DFT results

formula  symmetry  case  functional  ionization potential [eV]
MgHgI2  R-3m  (11-20) surface, 10.2 Å film  DFT-r2SCAN  5.74